Calculated properties

We ran GGA-PBEsol on hcp Y in P63/mmc (at 1.5 GPa) and found that its volume change is -3.373 %.
When hcp Cd (pressurized to 1 GPa) is calculated with r²SCAN, the volume change is -1.925 %.